At the DFT (LDA) level, a sheet of VFeBr6 (space group R3, No. 146) (2 layers) (remark: not the ground state) shows a work function of 6.00 eV.
According to DFT (LDA), face-centered cubic Li (110) (10.7 Å film) has a density of states within about 0.2 eV of the Fermi level of 0.533 states/eV per atom.